First-principles data

Ni2MoSi2 (space group P4/mbm, tetragonal), (100) face, 10.1 Å film; GGA-PBEsol; γ_surf 2.5 J m⁻²
TiScLa2O6 (space group P2_1/c, monoclinic), (010) face, 11.3 Å film; HSE; γ_surf 1.1 J m⁻²
InCuPtMg (space group F-43m, cubic), (110) face, 4.5 Å film; SevenNet-0 (machine-learned potential); γ_surf 0.8 J m⁻²
ZnO2 (space group Pa-3, cubic), (001) face, 7.3 Å film; HSE12 (remark: doubtful: it includes the strain energy of another functional's geometry); γ_surf 0.7 J m⁻²
Sr2Ag2Ge (space group C2/c), (010) surface, 6.0 Å film; HSEsol (remark: doubtful: it includes the strain energy of another functional's geometry); γ_surf 0.8 J m⁻²
Al3IrLa (space group I4mm, tetragonal), (100) face, 10.7 Å film; GGA-PBEsol; γ_surf 1.5 J m⁻²
PdZr2Si2 (space group Immm, orthorhombic), (100) face, 3.8 Å film; HSE (remark: doubtful: it includes the strain energy of another functional's geometry); γ_surf 2.2 J m⁻²
ZnPdPtSc (space group I-4m2, tetragonal), (100) face, 8.2 Å film; rMS-RPBEl (remark: doubtful: it includes the strain energy of another functional's geometry); γ_surf 1.5 J m⁻²
Ga2Co3Fe (space group P4/mmm, tetragonal), (110) face, 8.0 Å film; HSE12s (remark: doubtful: it includes the strain energy of another functional's geometry); γ_surf 0.9 J m⁻²
CoNiInSb (space group P21), (100) surface, 14.6 Å film; r²SCAN; γ_surf 0.6 J m⁻²
Cu2Ti3 (space group I4/mmm, tetragonal), (110) face, 6.5 Å film; GGA-PBEsol; γ_surf 1.9 J m⁻²
Tl2GeF6 (space group Fm-3m, cubic), (110) face, 6.0 Å film; WC (remark: doubtful: it includes the strain energy of another functional's geometry); γ_surf 0.1 J m⁻²
CsHIF7 (space group P-1, triclinic), (010) face, 15.5 Å film; PET-MAD-S 1.6 (machine-learned potential); γ_surf 0.2 J m⁻²
scheelite-type WBaO4 (space group I4_1/a, tetragonal), (001) face, 6.3 Å film; LDA (remark: doubtful: it includes the strain energy of another functional's geometry); γ_surf 0.5 J m⁻²
InAgS2 (space group Pmn2_1, orthorhombic), (100) face, 8.2 Å film; PBEsol+D3(BJ) (remark: doubtful: it includes the strain energy of another functional's geometry); γ_surf 0.6 J m⁻²
Sr2Pt2In (space group C2/c), (010) surface, 11.9 Å film; r²SCAN; γ_surf 1.0 J m⁻²
Al4PAs3 (space group P3m1), (11-20) surface, 4.0 Å film; WC (remark: doubtful: it includes the strain energy of another functional's geometry); γ_surf 0.7 J m⁻²
Cd2HgSe2Te (space group Cm), (010) surface, 8.8 Å film; GGA-PBEsol; γ_surf 0.2 J m⁻²
Pd2Te3 (space group R-3m), (11-20) surface, 6.0 Å film; r²SCAN; γ_surf 0.5 J m⁻²
TbH2O2Cl (space group P2_1/m, monoclinic), (010) face, 3.6 Å film; MACE-MPA-0 (machine-learned potential) (remark: not the ground state; doubtful: the cells may differ in a second way, such as a distortion that only some of them made, so their differences needn't come from the stated change); γ_surf 0.3 J m⁻²
CuMgP (space group F-43m, cubic), (110) face, 8.2 Å film; optB88-vdW (remark: doubtful: it includes the strain energy of another functional's geometry); γ_surf 1.0 J m⁻²
ZrKSe2F (space group P2_1/m, monoclinic), (010) face, 5.7 Å film; SevenNet-l3i5+D3(BJ) (machine-learned potential); γ_surf 0.7 J m⁻²
InPdBa (space group P2_13, cubic), (001) face, 10.7 Å film; GGA-PBEsol; γ_surf 0.7 J m⁻²
Cu4MgCa2 (space group I4/mcm, tetragonal), (101) face, 15.0 Å film; HSE (remark: doubtful: it includes the strain energy of another functional's geometry); γ_surf 0.8 J m⁻²